DFT results

RPBE at r²SCAN's lattice gives the Si<sub>Zn</sub>–v<sub>Zn</sub> center in wurtzite ZnO (P6<sub>3</sub>mc) (defect charge 0, C1 point symmetry) (remark: further local modes may be missing) a mean separation of the defect's silicon atom from 4 neighbouring oxygen atoms of 1.664 Å.

r²SCAN predicts that an H interstitial near the HfO<sub>2</sub>/GaAs(110) interface (1.7 Å into the amorphous HfO2 from interface 2, the lower (110) face of GaAs against HfO2, bonded to 1 O at charge +1, bonded to 1 Ga + 1 Hf at charge -1) (remark: one site in one model; the H stays a proton, with its electrons on the stack's own atoms; its depth differs with its charge; the same calculation in HSE06 missed its lab check) has an effective correlation energy U_eff at charge state 0 of -1.37 eV.

r²SCAN ΔSCF predicts that a Hf atom (bonded to 1 N at 2.03 Å and 5 O at 2.11 to 2.21 Å; bonded to the added N; 3.2 Å into the monoclinic HfO2(010) from the electrode's outer plane) at N on O's site (4.5 Å into the monoclinic HfO2(010) from the electrode's outer plane) in a stack of (010)-oriented monoclinic HfO<sub>2</sub> between (110)-oriented molybdenum electrodes with an additional 5.6 oxygen atoms per square nanometre (remark: atoms' shifts narrowly missed their lab check; one small model of the interface; the oxide's binding energies are probably too high) has an E<sub>B</sub>^F(Hf 4f, solid) − E<sub>B</sub>^V(Hf 4f, HfF<sub>4</sub> gas) of -9.13 eV.

DD-RSH-CAM predicts that Nb<sub>Ga</sub> in AlGa<sub>3</sub>P<sub>4</sub> (P-43m) (ordered alloy) has a nearest-neighbor Nb-P distance (charge state -1) of 2.43 Å and an off-center distance of the Nb dopant, charge state -1 of 0.15 Å.

HSE predicts that the Sc<sub>Hf</sub>–Si<sub>Hf</sub> center in m-HfO<sub>2</sub> (charge 0, spin 1/2, about C1 symmetry, nucleus: Sc with 6 O at 2.05 to 2.27 Å, part of the defect, 3.04 Å from the atom with the most spin) (remark: transition-metal guests' couplings missed their lab check; a lower, rearranged state exists) has a ⁴⁵Sc principal hyperfine coupling constant (smallest in magnitude) of -0.36 MHz, an eigenvalue of the hyperfine matrix A(⁴⁵Sc) with the middle absolute value of -0.51 MHz, a largest-magnitude principal ⁴⁵Sc HFCC of 1.94 MHz and a core-polarisation contribution to A<sub>iso</sub>(⁴⁵Sc) of 0.00 MHz.

DD-r²SCAN gives Ag<sub>Zr</sub> in monoclinic ZrO<sub>2</sub> (P2<sub>1</sub>/c) (net magnetization 1 μB (q = 0), 0 μB (q = -1)) (remark: one charge is never the lowest (negative U); the same atoms are lower as another defect; such values missed their lab check) an E(q = 0, R<sub>eq</sub> of q = -1) − E(q = 0, R<sub>eq</sub> of q = 0) of 1.31 eV, a Huang–Rhys factor for lattice relaxation after the charge-state change -1 → 0, evaluated in charge state 0 of 33, an effective phonon frequency ħΩ for charge state 0 in the 0/-1 configuration coordinate diagram of 35 meV, an E(q = -1, R<sub>eq</sub> of q = 0) − E(q = -1, R<sub>eq</sub> of q = -1) of 1.50 eV, a Huang–Rhys factor for lattice relaxation after the charge-state change 0 → -1, evaluated in charge state -1 of 36 and an effective phonon frequency ħΩ for charge state -1 in the 0/-1 configuration coordinate diagram of 38 meV.

detailed balance with unit sticking on rev-vdW-DF2 gives adsorbed Pt(CH<sub>2</sub>CHCH<sub>2</sub>)<sub>2</sub> on Pt(111) (remark: this method missed its lab check on binding energies) a log10(k<sub>des</sub>/s⁻¹) at 200 °C of -15.5, a log10(k<sub>des</sub>/s⁻¹) at 300 °C of -9.6 and a log10(k<sub>des</sub>/s⁻¹) at 400 °C of -5.4.

GGA-PBEsol predicts that Mo substituting for Ru at the Σ3 (111)[1-10] symmetric tilt grain boundary in RuAl with the CsCl structure (area per solute atom of 0.62 nm²) (remark: not checked against measurements; may depend strongly on the coverage; the fracture surfaces are metastable) has a ΔW<sub>sep</sub> per solute atom (Rice-Wang), solute at the most stable site of either fracture surface, negative for embrittlement of -1.73 eV.

LAK on r²SCAN geometries gives an O atom (bonded to 1 Ga and 2 Zn; 3.67 Å from the defect) at an O vacancy (charge 0; the missing O was bonded to 4 Zn; nearest metals Zn at 1.8 Å, Zn at 1.8 Å, Zn at 1.9 Å, Zn at 3.0 Å and Ga at 3.3 Å) in amorphous Ga-Zn oxide (Ga:Zn = 1:1) (remark: such values missed their lab check; a learned potential made the glass) a ¹⁷O C_Q of 4.71 MHz.

HSE gives a regular Ge-Ge bond site near the interface in model 2 of the GeO<sub>2</sub>/Ge(001) stack (0.0 Å into the Ge from interface 1, total charge +1, reaction: Ge-H-Ge → Ge-Ge + H on a nearby anion) (remark: one path at one site in one model; the products have a lower arrangement; not checked against measurements) an E<sub>a</sub>,rev of 2.19 eV and a ΔE<sub>rxn</sub> of -0.82 eV.

r²SCAN+rVV10 gives the reaction Mg* + 2 F* + 2 CH3SH(g) → Mg vacancy + Mg(SCH3)2(g) + 2 HF(g) at a top Mg atom (originally bonded to 5 F) on MgF<sub>2</sub>(110) facet (1.58 nm² supercell) (remark: this method missed its lab check on which materials etch) an overall reaction energy per atom removed of 7.63 eV.

B3LYP-D4/C-PCM with no outer waters predicts that [Cr(NO<sub>3</sub>)<sub>2</sub>(H<sub>2</sub>O)<sub>4</sub>]+ in water (octahedral, quartet, ligand bound by 2 O; ligand, in any protonation state: nitrate) has a Cr–ligand bond length (O donor) of 1.977 Å, a shortest chromium–water bond length of 1.995 Å and a maximum Cr–O(water) bond length of 2.017 Å.